Calculated properties

When a Br atom (in Br2Sb; bonded to Sb; one of 2 alike) of the adsorbed product of the step O-H* + SbBr3 → O-SbBr2* + HBr on α-cristobalite SiO2(101) with 4.9 Q³ silanols/nm² (coverage 0.61 per nm²) is calculated with r²SCAN on r²SCAN+rVV10 geometries (remark: the product may have lower forms), the initial-state Bader charge of Br (no core hole) is -0.48 e and the max–min spread in initial-state Br 3d5/2 chemical shifts among like atoms is 0.11 eV.

When a Br atom (no bond to the surface; accepting 3 H bonds from N) of reacted HBr (split into Br (with no bond to the surface) and H (on N)) on (10-10) face of beta-Si3N4 bearing 4.5 NH2 and 4.5 NH species per square nanometre (coverage 0.76 per nm²) is calculated with r²SCAN on r²SCAN+rVV10 geometries (remark: other products may be lower), the initial-state Bader charge of Br (no core hole) is -0.80 e, the Bader charge of Br with the core hole (hole charge included) is 0.04 e and the number of electrons gained by the adsorbate on core-hole formation from Bader analysis, which overestimates the charge transfer is 0.17.